Computed values

Task: estimate the GGA-PBEsol result for the band of the O-H stretch of OH bonded to Hf and Si (one mode per cell) at the reacting site before the step O-H* + O-Hf(OMe)3* → (O)2Hf(OMe)2* + MeOH (earlier: Hf(OMe)4 monomer binds at O-H and loses OMe as MeOH) on a-SiO$_2$ (4.1 OH/nm²) (in-plane cell area of 1.5 nm²) (remark: not checked against measurements; one small patch, and a learned potential made the glass; rough, from few k-points).
Answer: infrared intensity per cell, sum of the two in-plane polarizations 140 km/mol

Q: What does DD-PBE0 on HSE06 geometries give for a C-for-O substitution neighboring a C-for-O substitution in α-aluminum oxide (charge 0, spin 1, about C1 symmetry, nucleus: Al with 3 O at 1.77 to 1.83 Å and 2 C at 1.94 to 1.98 Å, 1.94 Å from the atom with the most spin) (remark: the isotropic part lacks core polarization)?
A: The ²⁷Al isotropic hyperfine coupling constant is -2.16 MHz and the ²⁷Al anisotropic hyperfine constant b (A∥ = a + 2b) is 7.04 MHz.

Task: estimate the r2SCAN molecular dynamics result for the recoil ejection of S from the surface of clean Mo(110) surface after addition of 4.8 S/nm² (outermost surface S, 3-fold coordinated to Mo, one run after a 6.297 eV kick straight out along the normal, lateral cell area 0.84 nm², 0 K).
Answer: potential energy gain after 8.9 fs 1.31 eV, potential energy gain after 19.91 fs 3.36 eV, potential energy gain after 35.28 fs 4.72 eV, potential energy gain after 52.91 fs 5.32 eV and potential energy gain after 82.58 fs 5.78 eV

Q: What does HSE06 give for Ru on Al's site in wurtzite AlN in P63mc (charge 0, spin 1/2, about C1 symmetry, nucleus: Al with 4 N at 1.88 to 1.89 Å, 3.15 Å from the atom with the most spin) (remark: the isotropic part lacks core polarization)?
A: The ²⁷Al isotropic hyperfine coupling constant is 15.6 MHz and the ²⁷Al anisotropic hyperfine constant b (A∥ = a + 2b) is 0.98 MHz.

Task: estimate the RPBE//r2SCAN+rVV10 result for the removal of one surface atom as WBr4(g) on Br-adsorbed W(110) (θ = 4.7 Br/nm², initially adsorbate-free surface) (surface area of 0.85 nm² per cell) (remark: not checked against measurements; an upper bound).
Answer: energy of removal at the most favourable site found, using surface ligands where any are needed 8.11 eV

Task: estimate the r2SCAN+rVV10//rev-vdW-DF2 result for CH3O adsorbed on Rh(111) precovered with 3.0 PF3 per nm² (1.01 nm² cell) (remark: the same calculation in rev-vdW-DF2 missed its lab check on clean surfaces; the slab's lower magnetic state isn't used).
Answer: formation energy E$_f$ with respect to gaseous CH$_4$, H$_2$O and H$_2$ 0.76 eV and ΔΔE_ads vs. clean surface (positive = weaker binding) -0.04 eV

Task: estimate the RPBE//rev-vdW-DF2 result for the reaction AlH2(Cp)* → AlH(Cp)* + H* on Al-terminated Ni2Al3(10-11) (remark: the top lies below the separated reactants or products).
Answer: E$_{TS}$ relative to the gas-phase reactant -1.22 eV

Task: estimate the rev-vdW-DF2 result for cyclo-CCCHCH$_2$CHCCHCH adsorbed on Pt(111).
Answer: net adsorbate charge (Bader partitioning of the electron density) -0.11 e, work-function difference between the surface with and without the adsorbate, one adsorbate per 1.29 nm² -1.22 eV and upper end of the adsorbate's harmonic vibrational spectrum 3079 cm-1